acid dissociation [TaO(OH)3(H2O)2] ⇌ [TaO(OH)4(H2O)]⁻ + H⁺ in water / ωB97M-V/SMD//B3LYP-D4 with 12 explicit outer waters (remark: this method missed its lab check; the method's mean absolute error on like measurements is 1.6 log units) / pK_a at 25 °C: 7.2 / ΔrG⦵(25 °C): 40.9 kJ mol⁻¹
aqueous-phase deprotonation [Co(NH3)3(H2O)3]³⁺ → [Co(NH3)3(OH)(H2O)2]²⁺ + H⁺ / PBE0-D3(BJ)/SMD//B3LYP-D4 with 12 explicit outer waters (remark: the same calculation in ωB97M-V/SMD missed its lab check; the method's mean absolute error on like measurements is 2.2 log units; a species may have a lower form) / pK_a at 25 °C: 2.8
the aqueous equilibrium [Fe(C2H7NO)(H2O)5]³⁺ ⇌ [Fe(C2H6NO)(H2O)4]²⁺ + H2O + H⁺, ligand, in any protonation state: ethanolamine / r2SCAN-D4/SMD//B3LYP-D4 with no outer waters and a literature proton hydration energy (remark: the same calculation in ωB97M-V/SMD missed its lab check; the method's mean absolute error on like measurements is 4.0 log units) / pK_a at 25 °C: -1.2
solution-phase equilibrium [YF2(H2O)6]⁺ ⇄ [YF2(OH)(H2O)4] + H⁺ + H2O (solvent: water) / LC-ωPBE-D3(BJ)/SMD//B3LYP-D4 with no outer waters and a literature proton hydration energy (remark: the same calculation in ωB97M-V/SMD missed its lab check; the method's mean absolute error on like measurements is 4.1 log units) / pK_a at 25 °C: 11.9
the aqueous equilibrium [TeO(OH)5]⁻ ⇌ [TeO2(OH)4]²⁻ + H⁺ / PBE0-D3(BJ)/SMD//B3LYP-D4 with 12 explicit outer waters (remark: the same calculation in ωB97M-V/SMD missed its lab check; the method's mean absolute error on like measurements is 2.2 log units) / pK_a at 25 °C: 9.9
reaction [WO2(C4H4O6)(OH)]⁻ + H2O ⇌ [WO2(C4H3O6)(OH)(H2O)]²⁻ + H⁺ in aqueous solution, ligand, in any protonation state: L-tartrate / DLPNO-CCSD(T)/CBS//B3LYP-D4 plus ωB97M-V/SMD solvation with no outer waters and a literature proton hydration energy (remark: the same calculation in ωB97M-V/SMD missed its lab check; the method's mean absolute error on like measurements is 4.4 log units) / pK_a at 25 °C: 4.8
the aqueous equilibrium [MoO2(C2H3O2)(OH)(H2O)2] ⇌ [MoO3(C2H3O2)]⁻ + 2 H2O + H⁺, ligand, in any protonation state: acetate / ωB97M-V/C-PCM//B3LYP-D4 with no outer waters and a literature proton hydration energy (remark: the same calculation in ωB97M-V/SMD missed its lab check) / pK_a at 25 °C: -1.1
the aqueous equilibrium [Ni(OH)2(H2O)4]⁺ ⇌ [Ni(OH)3(H2O)3] + H⁺ / PBE0-D3(BJ)/SMD//B3LYP-D4 with 12 explicit outer waters (remark: the same calculation in ωB97M-V/SMD missed its lab check; the method's mean absolute error on like measurements is 2.2 log units) / pK_a at 25 °C: 2.9
[InCl2(H2O)4]⁺(aq) = [InCl2(OH)(H2O)3](aq) + H⁺(aq) / r2SCAN-D4/SMD//B3LYP-D4 with 12 explicit outer waters (remark: the same calculation in ωB97M-V/SMD missed its lab check; the method's mean absolute error on like measurements is 2.6 log units) / pK_a at 25 °C: 6.1
acid dissociation [Hf(C4H3O6)(OH)(H2O)3] ⇌ [Hf(C4H3O6)(OH)2(H2O)]⁻ + H2O + H⁺ in aqueous solution, ligand, in any protonation state: L-tartrate / LC-ωPBE-D3(BJ)/SMD//B3LYP-D4 with no outer waters and a literature proton hydration energy (remark: the same calculation in ωB97M-V/SMD missed its lab check; the method's mean absolute error on like measurements is 4.1 log units) / pK_a at 25 °C: 1.8
acid dissociation [TaO(C2H4NO2)(OH)2(H2O)] ⇌ [TaO(C2H4NO2)(OH)3]⁻ + H⁺ in water, ligand, in any protonation state: glycinate / ωB97M-V/SMD//B3LYP-D4 with 12 explicit outer waters plus a DLPNO-CCSD(T) correction found without them (remark: the same calculation in ωB97M-V/SMD missed its lab check; the method's mean absolute error on like measurements is 1.9 log units) / pK_a at 25 °C: 8.1
the aqueous equilibrium [WO(O2)2(OH)(H2O)]⁻ ⇌ [WO(O2)2(OH)2]²⁻ + H⁺, ligand, in any protonation state: peroxide / ωB97M-V/SMD//B3LYP-D4 with 12 explicit outer waters (remark: this method missed its lab check; the method's mean absolute error on like measurements is 1.6 log units) / pK_a at 25 °C: 11.2 / ΔrG⦵(25 °C): 63.9 kJ mol⁻¹
aqueous-phase reaction NH2OH = NH2O⁻ + H⁺, ligand, in any protonation state: hydroxylamine / DLPNO-CCSD(T)/CBS//B3LYP-D4 plus ωB97M-V/SMD solvation with no outer waters and a literature proton hydration energy (remark: the same calculation in ωB97M-V/SMD missed its lab check; the method's mean absolute error on like measurements is 3.2 log units) / pK_a at 25 °C: 26.5
aqueous equilibrium [FeCl3(H2O)3]⁻ ⇌ [FeCl3(OH)]²⁻ + 2 H2O + H⁺ / r2SCAN-D4/SMD//B3LYP-D4 with 12 explicit outer waters (remark: the same calculation in ωB97M-V/SMD missed its lab check; the method's mean absolute error on like measurements is 2.6 log units) / pK_a at 25 °C: 9.0
acid dissociation [CrO2(OH)2] ⇌ [CrO3(OH)]⁻ + H⁺ in water / ωB97M-V/SMD//B3LYP-D4 with no outer waters and a literature proton hydration energy (remark: this method missed its lab check; the method's mean absolute error on like measurements is 4.1 log units) / pK_a at 25 °C: -4.7 / ΔrG⦵(25 °C): -27.0 kJ mol⁻¹
the aqueous equilibrium [Ni(C2H5O7P2)(H2O)4]⁻ ⇌ [Ni(C2H4O7P2)(H2O)4]²⁻ + H⁺, ligand, in any protonation state: 1-hydroxyethane-1,1-diphosphonate / ωB97M-V/SMD//B3LYP-D4 with 12 explicit outer waters (remark: this method missed its lab check; the method's mean absolute error on like measurements is 1.6 log units) / pK_a at 25 °C: 9.0 / ΔrG⦵(25 °C): 51.4 kJ mol⁻¹
the aqueous equilibrium [TiCl3(OH)(H2O)2] ⇌ [TiOCl3(H2O)2]⁻ + H⁺ / ωB97M-V/C-PCM//B3LYP-D4 with no outer waters and a literature proton hydration energy (remark: the same calculation in ωB97M-V/SMD missed its lab check) / pK_a at 25 °C: -5.6
the aqueous equilibrium [RuO(H2O)5]²⁺ ⇌ [Ru(OH)3(H2O)3]⁺ + H⁺ / LC-ωPBE-D3(BJ)/SMD//B3LYP-D4 with no outer waters and a literature proton hydration energy (remark: the same calculation in ωB97M-V/SMD missed its lab check; the method's mean absolute error on like measurements is 4.1 log units) / pK_a at 25 °C: -1.9
the aqueous equilibrium [Ce(OH)3(H2O)4]⁺ ⇌ [Ce(OH)4(H2O)2] + H2O + H⁺ / LC-ωPBE-D3(BJ)/SMD//B3LYP-D4 with no outer waters and a literature proton hydration energy (remark: the same calculation in ωB97M-V/SMD missed its lab check; the method's mean absolute error on like measurements is 4.1 log units) / pK_a at 25 °C: 7.3
aqueous equilibrium [CoF5(H2O)]²⁻ ⇌ [CoF5(OH)]³⁻ + H⁺ / LC-ωPBE-D3(BJ)/SMD//B3LYP-D4 with no outer waters and a literature proton hydration energy (remark: the same calculation in ωB97M-V/SMD missed its lab check; the method's mean absolute error on like measurements is 4.1 log units; a species may have a lower form) / pK_a at 25 °C: 15.0
[B(OH)3](aq) + H2O ⇌ [B(OH)4]⁻(aq) + H⁺(aq) / r2SCAN-D4/SMD//B3LYP-D4 with no outer waters and a literature proton hydration energy (remark: the same calculation in ωB97M-V/SMD missed its lab check; the method's mean absolute error on like measurements is 4.0 log units) / pK_a at 25 °C: 14.2
aqueous equilibrium [Ni(OH)3(H2O)3]⁻ ⇌ [Ni(OH)4]²⁻ + 2 H2O + H⁺ / LC-ωPBE-D3(BJ)/SMD//B3LYP-D4 with no outer waters and a literature proton hydration energy (remark: the same calculation in ωB97M-V/SMD missed its lab check; the method's mean absolute error on like measurements is 4.1 log units) / pK_a at 25 °C: 13.9
acid dissociation [PtCl3(OH)(H2O)2] ⇌ [PtCl3(OH)2(H2O)]⁻ + H⁺ in water / r2SCAN-D4/SMD//B3LYP-D4 with no outer waters and a literature proton hydration energy (remark: the same calculation in ωB97M-V/SMD missed its lab check; the method's mean absolute error on like measurements is 4.0 log units; a species may have a lower form) / pK_a at 25 °C: 0.6
acid dissociation [MoCl(OH)3(H2O)2] ⇌ [MoCl(OH)4(H2O)]⁻ + H⁺ in water / ωB97M-V/SMD//B3LYP-D4 with 12 explicit outer waters (remark: this method missed its lab check; the method's mean absolute error on like measurements is 1.6 log units) / pK_a at 25 °C: 5.3 / ΔrG⦵(25 °C): 30.4 kJ mol⁻¹
aqueous-phase reaction C4H7NO4 = C4H6NO4⁻ + H⁺, ligand, in any protonation state: L-aspartate / ωB97M-V/C-PCM//B3LYP-D4 with no outer waters and a literature proton hydration energy (remark: the same calculation in ωB97M-V/SMD missed its lab check) / pK_a at 25 °C: 6.8
loss of H⁺ from [Al(HO2)(H2O)5]²⁺ to form [Al(HO2)(OH)(H2O)4]⁺ in aqueous solution, ligand, in any protonation state: peroxide / ωB97M-V/SMD//B3LYP-D4 with no outer waters and a literature proton hydration energy (remark: this method missed its lab check; the method's mean absolute error on like measurements is 4.1 log units) / pK_a at 25 °C: -0.8 / ΔrG⦵(25 °C): -4.6 kJ mol⁻¹
loss of H⁺ from [CrCl(H2O)5]²⁺ to form [CrCl(OH)(H2O)4]⁺ in aqueous solution / ωB97M-V/SMD//B3LYP-D4 with no outer waters and a literature proton hydration energy (remark: this method missed its lab check; the method's mean absolute error on like measurements is 4.1 log units) / pK_a at 25 °C: -3.1 / ΔrG⦵(25 °C): -17.7 kJ mol⁻¹
acid dissociation [Co(C3H2O4)(H2O)4] ⇌ [Co(C3H2O4)(OH)(H2O)3]⁻ + H⁺ in water, ligand, in any protonation state: malonate / r2SCAN-D4/SMD//B3LYP-D4 with no outer waters and a literature proton hydration energy (remark: the same calculation in ωB97M-V/SMD missed its lab check; the method's mean absolute error on like measurements is 4.0 log units) / pK_a at 25 °C: 11.9
acid dissociation [NbOCl2(OH)(H2O)2] ⇌ [NbOCl2(OH)2(H2O)]⁻ + H⁺ in water / ωB97M-V/SMD//B3LYP-D4 with 12 explicit outer waters plus a DLPNO-CCSD(T) correction found without them (remark: the same calculation in ωB97M-V/SMD missed its lab check; the method's mean absolute error on like measurements is 1.9 log units) / pK_a at 25 °C: 3.8
solution-phase equilibrium [CaF(H2O)7]⁺ ⇄ [CaF(OH)(H2O)5] + H⁺ + H2O (solvent: water) / r2SCAN-D4/SMD//B3LYP-D4 with 12 explicit outer waters (remark: the same calculation in ωB97M-V/SMD missed its lab check; the method's mean absolute error on like measurements is 2.6 log units) / pK_a at 25 °C: 9.3
the aqueous equilibrium H3P2O7⁻ ⇌ H2P2O7²⁻ + H⁺, ligand, in any protonation state: pyrophosphate / LC-ωPBE-D3(BJ)/SMD//B3LYP-D4 with no outer waters and a literature proton hydration energy (remark: the same calculation in ωB97M-V/SMD missed its lab check; the method's mean absolute error on like measurements is 3.8 log units) / pK_a at 25 °C: 3.0
aqueous-phase reaction H3PO2 = H2PO2⁻ + H⁺, ligand, in any protonation state: hypophosphite / r2SCAN-D4/SMD//B3LYP-D4 with 12 explicit outer waters (remark: the method's mean absolute error on like measurements is 2.0 log units) / pK_a at 25 °C: 1.3